Computed values

Compound; Symmetry; experiment; Method; Theoretical electronic band gap [eV]
wurtzite MgSe; P63mc; MgSe (zincblende, F-43m): band gap = 4.0 eV; M06-2X; 5.80